Formula, Space group, System, Functional, Work function [eV]
orthorhombic Co₂NiSi₆, Immm, "(001) surface plane, 11.2 Å slab", LDA, 5.16
MnAu4, I4/m, "(110) surface, 9.1 Å film", LDA, 4.97
orthorhombic PbSiO₄, Pmn2₁, "(100) surface plane, 4.5 Å slab", PBE, 7.05
orthorhombic Hf₃C₂N, Immm, "(010) surface plane, 9.1 Å slab", PBEsol, 3.31